Calculated properties

With r2SCAN+U, we obtain for Ni3Cr2O8 (C2221, No. 20) a NN Cr–O separation of 1.68 angstrom and a NN Ni–O separation of 2.00 angstrom.